Simulation summary

| formula | space group | theory | result |
|---|---|---|---|
| Cr2Si2O7 | P-31m, #162 | r2SCAN+U | largest atomic magnetic moment 2.39 μ_B; μ0M 0.00 T; energy by which FM order is favored over the best competing order -130 meV per magnetic atom |
| SrCaNb2O6 | Pmn21, #31 | DFT (r2SCAN) | total magnetic moment per atom 0.00 Bohr magnetons per atom |
| Ba14Mn15GeO35 | F23, #196 | r2SCAN+U | average volume per atom 16.8 Å³ per atom |
| Rb3MnH5 | I4/mcm, #140 | DFT (r2SCAN) | partial charge on hydrogen from Bader analysis -0.67 e |